La2Cu6P3 (space group P-62m) by BEEF-vdW => density of states within about 0.4 eV of the Fermi energy 0.419 states/eV per atom
IrCuAl2 (space group Cmme, no. 67), neutral copper antisite on the aluminum site (Cu_{Al}) (14-fold site), 32-site supercell by vdW-DF2 => density of states within about 0.4 eV of the Fermi energy 0.203 states/eV per atom